crystal  symmetry  system  experimental value  theory  result
TaPd2P2  P-3m1  -  -  LDA  density of states within about 0.2 eV of the Fermi level 0.498 states/eV per atom
Fe3Al  Fm-3m  +3.6% biaxial strain in the (111) plane  unstrained Fe3Al (DO3, Fm-3m): ordered moment = 2.16 μB (for Fe, 298 K, Fe_II site (8 Fe neighbours), spin moment, neutron diffraction)  LDA  density of states within about 0.2 eV of the Fermi level 1.117 states/eV per atom; mean Fermi velocity 2.267 10⁵ m/s; spin polarisation near the Fermi level -53.30 %; largest spin moment on one atom 2.463 μB; energy relative to the unstrained cell 40.44 meV/atom; mean in-plane stress, positive in tension 14.88 GPa
tetragonal CaNNi  P42/mmc  -  -  HSE  density of states within about 0.2 eV of the Fermi level 0.369 states/eV per atom
rhombohedral HfNbS6Sn  R3  -  -  r2SCAN+D3(BJ)  density of states within about 0.2 eV of the Fermi level 0.232 states/eV per atom